DFT results

1. BaCaZn (C2/m), (010) surface, 8.8 Å film: r²SCAN mean distance to the nearest neighbour 3.020 Å, distance between the film's outermost nuclei 7.257 Å, shortest distance between two atoms 2.459 Å
2. hexagonal InSbSn (P6_3mc): GGA-PBEsol density of states within about 0.4 eV of the Fermi level 0.416 states/eV per atom
3. orthorhombic Hf5W (Cmmm): HSE volume 21.5 Å³ per atom
4. monoclinic AlCuSTe (010) (Cc), t_film = 15.9 Å: HSE03 theoretical smallest direct gap 2.219 eV
5. Ti2V5W5 (P3m1), Hf substituting for V (next to 2 Ti, 3 V and 9 W), 1 in 15: GGA-PBEsol substitution energy 0.53 eV
6. hexagonal Hf3O (P6_322), nitrogen dopant on an oxygen site, site fraction 1/6: GGA-PBEsol substitution energy 1.49 eV
7. trigonal Hf2N (11-20) (P-3m1), t_film = 14.4 Å: v2-sregTM density of states within about 0.2 eV of the Fermi level 0.682 states/eV per atom
8. wurtzite AlAs (P6_3mc), neutral aluminum self-interstitial, 48-atom simulation cell, As-rich chemical potentials: TPSS (remark: doubtful: it includes the strain energy of another functional's geometry) formation energy 4.32 eV
9. trigonal AgIn2NiPd (P3m1): HISS density of states within about 0.4 eV of the Fermi level 0.360 states/eV per atom
10. tetragonal MgPd5Zn2 (100) (I4/mmm), t_film = 10.2 Å: GGA-PBEsol density of states within about 0.2 eV of the Fermi level 0.240 states/eV per atom
11. triclinic Hg4Mg2S2Se3Te (P1): GGA-PBEsol transverse speed of sound in a polycrystal 1.505 km/s, elastic Debye temperature 167.1 K
12. Cs2TiF6 (Fm-3m), (110) surface, 9.5 Å film: HSE electron affinity 2.62 eV
13. pyrochlore-type In2O7Si2, tellurium dopant on a silicon site, site fraction 1/8: HSE theoretical widest gap near the Fermi level 2.304 eV, theoretical gap between filled and empty levels 2.304 eV
14. TaPd6Al (P4/mmm), neutral O interstitial, 32-atom cell, from the pure elements: LAK (remark: doubtful: it includes the strain energy of another functional's geometry) formation energy -0.07 eV
15. Cs2PdTeSe (Pmc21): HSE mean distance from Se to its 2 nearest neighbours 2.529 Å
16. monoclinic ordered Pt2Ge0.2Si0.8 (C2/m), copper dopant on a platinum site (next to 1 Ge, 6 Pt and 3 Si), 5% Cu doping: HSE density of states within about 0.4 eV of the Fermi level 0.193 states/eV per atom